When AuAlSe2 [#122] is calculated with r²SCAN+D3(BJ) (remark: doubtful: it includes the strain energy of another functional's geometry), the energy of formation is -0.54 eV/atom.

When Nb4N5 [I4/m] (+1.5% uniaxial strain along [100], other dimensions held) is calculated with DFT (LDA), the density of states within about 0.2 eV of the Fermi level is 0.233 states/eV per atom.

We ran PET-OMat-S (machine-learned potential) on Ti2NbV2Fe [#12] and found that its volume is 15.3 Å³/atom.

We ran DFT (r2SCAN) on Ag3PS4 [P-43m] (+1.5% biaxial strain in the (111) plane, other dimensions held) and found that its lowest optical phonon at the zone centre (negative if imaginary) is 11.17 cm⁻¹.

When MgBeGe2As4 [I-4] is calculated with revTPSS, the calculated smallest direct gap is 0.926 eV.

We ran DFT (r2SCAN) on Ag2B2SeTe3 [#5] ((001) in-plane biaxial strain of +1.5%) and found that its lowest optical phonon at the zone centre (negative if imaginary) is 27.79 cm⁻¹, its mean electronic relative permittivity is 9.769 and its long-wavelength refractive index (mean over directions) is 3.126.

When In4GaSb3As2 [R3m] is calculated with DFT (r2SCAN), the energy of formation is -0.28 eV/atom.

We ran DFT-PBEsol on Au3VSe4 [#215] ((110) in-plane biaxial strain of +1.5%) and found that its volume is 26.7 Å³/atom.